{"compound": "monoclinic Bi₂Se₂IBr", "space_group": "Pm, no. 6", "system": "+2.4% uniaxial strain along [001], other dimensions held", "method": "HSE06+D3", "computed direct gap Eg,dir [eV]": 2.276, "strain energy per atom [meV per atom]": 2.346, "longitudinal stress in uniaxial tension (+) or compression (−) [GPa]": 0.856}
{"compound": "Co2Sn3Pb", "space_group": "Fmm2", "system": "at 4 GPa", "method": "PET-OMat-S (machine-learned potential)", "remark": "without LO-TO splitting", "highest Γ-point phonon frequency [cm-1]": 220}
{"compound": "Mg5STe4", "space_group": "Imm2", "method": "GGA-PBEsol", "lowest zone-center optical phonon frequency (negative if imaginary) [cm-1]": 37.57, "one-third of the trace of the high-frequency dielectric tensor": 5.456, "n_avg (long-wavelength limit, mean over directions)": 2.336}
{"compound": "BaSc2Mg", "space_group": "Fm-3m", "method": "LDA+SOC", "heat of formation [eV/atom]": 0.31}
{"compound": "Ba6HfO8", "space_group": "Fm-3m", "system": "at 4 GPa", "method": "GLLB-SC", "computed Eg [eV]": 5.61}
{"compound": "orthorhombic MgNiZn", "space_group": "Imma, no. 74", "method": "PET-OMat-S (machine-learned potential)", "mean atomic volume [Å³/atom]": 14.6}
{"compound": "TiTaWMo", "space_group": "Pmmm", "method": "rSCAN", "mean atomic volume [Å³/atom]": 16.2}
{"compound": "cubic In₄Ni₄Bi₃Sb", "space_group": "P4̄3m, no. 215", "method": "HSE", "heat of formation [eV/atom]": -0.12}
{"compound": "trigonal SnGe₄C", "space_group": "P3m1, no. 156", "method": "DFT-LDA", "density of states within about 0.2 eV of the Fermi energy [states/eV per atom]": 0.176}
{"compound": "orthorhombic NiGe", "space_group": "Pnma, no. 62", "system": "-2% biaxial strain in the (001) plane", "method": "MACE-MPA-0 (machine-learned potential)", "strain energy per atom [meV per atom]": 6.354, "mean in-plane stress (negative in compression) [GPa]": -3.777}
{"compound": "orthorhombic Pb₄SnS₃Se₂", "space_group": "Imm2, no. 44", "system": "-3% biaxial strain in the (100) plane, other dimensions held", "method": "HSE12s+SOC", "computed Eg [eV]": 0.16}
{"compound": "monoclinic La₂Ag₂O₅", "space_group": "C2/m, no. 12", "system": "at 8 GPa", "method": "HSE", "density of states within about 0.2 eV of the Fermi energy [states/eV per atom]": 0.188}
{"compound": "orthorhombic V₂Pt₃Pd", "space_group": "Pmm2, no. 25", "method": "OFR2", "mean atomic volume [Å³/atom]": 14.2}
{"compound": "monoclinic In₂S₃", "space_group": "C2/m, no. 12", "method": "r2SCAN0", "computed Eg [eV]": 2.73, "expt.": "In2S3 (β, I41/amd): band gap 2.0 eV (direct)"}
{"compound": "LaSc2NC2", "space_group": "P-3m1", "method": "GGA-PBEsol", "bulk modulus [GPa]": 139}
{"compound": "orthorhombic CsRbSbF₅", "space_group": "Amm2, no. 38", "method": "r²SCAN", "mean atomic volume [Å³/atom]": 20.2}
{"compound": "tetragonal RbKZnO₂", "space_group": "I4mm, no. 107", "method": "PET-MAD-S 1.6 (machine-learned potential)", "bulk modulus [GPa]": 33}
{"compound": "tetragonal KNa₂VO₄", "space_group": "I4̄2m, no. 121", "system": "at 2.5 GPa", "method": "DD-PBE0", "computed Eg [eV]": 7.64}
{"compound": "monoclinic SbNO", "space_group": "Cc, no. 9", "method": "G0W0+BSE", "ground-state direct-exciton binding energy [eV]": 0.713, "energy of the lowest optically active exciton [eV]": 2.725, "n_BSE(589 nm)": 2.185}
{"compound": "tetragonal Sc₂HfInC", "space_group": "P4/mmm, no. 123", "system": "+0.5% uniaxial strain along [110]", "method": "MACE-MPA-0 (machine-learned potential)", "mean atomic volume [Å³/atom]": 18.6}
{"compound": "orthorhombic Hf₃Co₃Ni₃In₂Ga", "space_group": "Imm2, no. 44", "method": "HSE", "remark": "doubtful: it includes the strain energy of another functional's geometry", "heat of formation [eV/atom]": -0.55}
{"compound": "monoclinic Y₂InCu₃O₆", "space_group": "C2/m, no. 12", "system": "at 8 GPa", "method": "r²SCAN", "unit-cell parameter a [Å]": 5.849, "lattice constant b [Å]": 10.13, "cell parameter along the c axis [Å]": 5.997, "density [g/cc]": 5.732, "average nearest-neighbor distance ⟨dNN⟩ [Å]": 1.895, "d_min(O–first shell) [Å]": 1.790}
{"compound": "trigonal TiPt₂Se₄Te₂", "space_group": "P3̄m1, no. 164", "method": "r2SCAN+D3(BJ)", "heat of formation [eV/atom]": -0.68}
{"compound": "tetragonal Ni₂PtCo", "space_group": "P4/mmm, no. 123", "method": "SOGGA", "remark": "without LO-TO splitting", "highest Γ-point phonon frequency [cm-1]": 259}